DFT (PBEsol) predicts that YBr$_{3}$ (P6$_{3}$/m) (keeping the CeBr$_{3}$ lattice) has a C$_{11}$ of 25.46 GPa, a C$_{12}$ of 7.54 GPa, a C$_{13}$ of 28.36 GPa, a C$_{33}$ of 46.97 GPa and a C$_{44}$ of 23.61 GPa.
PET-OMat-S (machine-learned potential) predicts that MgCoPd$_{2}$B (P4/mmm) has an incompressibility of 144 GPa.
DFT (PBEsol) gives BaSrLaTaO$_{6}$ (Cm) (uniaxial [001] strain of +3%, laterally clamped) a computed lowest direct band-gap energy E$_{dir}$ of 3.751 eV.
PBEsol+SOC gives FeCo2Pd (P4/mmm) (on the lattice of FeCo2Ni) a net magnetization of 1.48 Bohr magnetons per atom.